DFT results

Calculations on In<sub>4</sub>Te<sub>2</sub>SeS (R3m) with N12 yield a mean electron mass of 0.09 m_e.
Calculations on Mg<sub>2</sub>SiGePSb<sub>3</sub> (P1) with optB86b-vdW (remark: doubtful) yield a mean electron mass of 0.37 m_e.
With r2SCAN+D3(BJ)-ATM, we obtain for Al<sub>4</sub>S<sub>4</sub>BrClI<sub>2</sub> (P1) a mean electron mass of 0.56 m_e.
With PBEsol, we obtain for Cd<sub>2</sub>SnSeS<sub>3</sub> (Cm) a mean electron mass of 0.18 m_e.
With PBEsol, we obtain for RbKAu<sub>2</sub>SeS (Amm2) a mean electron mass of 0.38 m_e.
Calculations on AuAlSe2 (C2/c) with r2SCAN yield a mean electron mass of 0.30 m_e.
With r2SCAN, we obtain for KAgZn<sub>3</sub>S<sub>3</sub>O (Cm) a mean electron mass of 0.27 m_e.
With TASK, we obtain for Ag2HgGeSe4 (I-42m) a mean electron mass of 0.06 m_e.
With HSE06, we obtain for SrZnSbH (P3m1) a mean electron mass of 0.23 m_e.
With SG4, we obtain for ordered Cd<sub>0.2</sub>Zn<sub>0.8</sub>Te (Imm2) a mean electron mass of 0.08 m_e.
Calculations on SrCaO2 (Pnma) with LDA yield a mean electron mass of 0.40 m_e.
With PBEsol, we obtain for CsRbLi<sub>2</sub>TiSe<sub>4</sub> (P2) a mean electron mass of 1.77 m_e.
Calculations on RbCdIrCl<sub>6</sub> (P312) with TM yield a mean electron mass of 3.49 m_e.
Calculations on MgSiO<sub>3</sub> (P2<sub>1</sub>/m) with PBEsol yield a mean electron mass of 0.44 m_e.
With PBEsol, we obtain for ordered AlAs<sub>0.4</sub>Sb<sub>0.6</sub> (I-4m2) a mean electron mass of 0.38 m_e.
Calculations on BaLuCuSe<sub>3</sub> (Cmcm) with PBEsol yield a mean electron mass of 0.55 m_e.
Calculations on SrCaHf<sub>2</sub>O<sub>6</sub> (Pmc2<sub>1</sub>) with PBEsol yield a mean electron mass of 0.74 m_e.
Calculations on MgInGaHfO<sub>6</sub> (R3) with AK13 yield a mean electron mass of 0.45 m_e.
With HSE06, we obtain for SrN<sub>3</sub>I (P2<sub>1</sub>/m) (remark: doubtful) a mean electron mass of 0.94 m_e.
Calculations on BaRaCaWO<sub>6</sub> (F-43m) with r2SCAN+D3(BJ) yield a mean electron mass of 0.82 m_e.
With PBEsol, we obtain for YScAlN<sub>3</sub> (C2/m) (remark: doubtful: the gap is so narrow that the bands may be inverted) a mean electron mass of 0.27 m_e.
With vdW-DF-cx, we obtain for Y<sub>2</sub>TeH<sub>4</sub> (R-3m) (remark: doubtful) a mean electron mass of 0.59 m_e.
With r2SCAN, we obtain for NaLi<sub>3</sub>Sn<sub>2</sub>O<sub>6</sub> (P1) a mean electron mass of 0.43 m_e.
Calculations on Ga<sub>2</sub>TaNbO<sub>8</sub> (Cm) with r2SCAN+D3(BJ) (remark: doubtful) yield a mean electron mass of 1.80 m_e.